{"compound": "monoclinic hafnia", "space_group": "P2_1/c, No. 14", "system": "Ta(Hf)–Y(Hf) center, defect charge -1, electron spin 1/2, point symmetry ~C1", "method": "PBEsol on HSE06 geometries", "spin population summed over all Hf atoms [electrons]": 0.16, "spin population summed over all O atoms [electrons]": 0.30, "spin population summed over all Ta atoms [electrons]": 0.55, "spin population summed over all Y atoms [electrons]": 0.00}